formula & space group & method & result \\
\hline
Cs2SiAs2 & Ibam & r2SCAN meta-GGA & D_calc 4.08 g/cm³; energy relative to the most stable decomposition products -111 meV atom⁻¹; cohesion energy 2.96 eV per atom \\
intermetallic ScFe4Al8 & I4/mmm & r2SCAN meta-GGA & average volume per atom 14.2 A^3/atom \\
NH4SnN2I3 & R3m & r2SCAN meta-GGA & magnetic moment 0.00 μ_B/atom \\
cesium iron oxide Cs2Fe4O9 & P-3m1 & r2SCAN+U & site magnetic moment (max.) 3.57 μB; net magnetization 0.00 T \\
intermetallic Ti3Os2Cu2 & I4/mmm & GGA-PBE & enthalpy of formation -0.46 eV per atom \\
MnAsO4·H2O & C2/c & r2SCAN+U+rVV10 & enthalpy of formation -1.51 eV per atom \\
SrFe2O4 & F-43m & r2SCAN+U & site magnetic moment (max.) 3.62 μB; net magnetization 0.00 T; energy by which FM order is favored over the best competing order -458 meV per magnetic atom \\
potassium manganese fluoride K2Mn3F12 & C222 & r2SCAN+U & D_calc 3.12 g/cm³; energy relative to the most stable decomposition products 74 meV atom⁻¹ \\
wurtz-stannite Cu2CdSiSe4 & - & r2SCAN meta-GGA & average volume per atom 22.4 A^3/atom \\
Sr3La2Al2O7(O2)2 & I4/mmm & r2SCAN meta-GGA & enthalpy of formation -3.01 eV per atom \\
LiNi(PO4)F & P-1 & r2SCAN meta-GGA & average volume per atom 10.1 A^3/atom \\
CoScS & Pnma & r2SCAN meta-GGA & average volume per atom 13.0 A^3/atom \\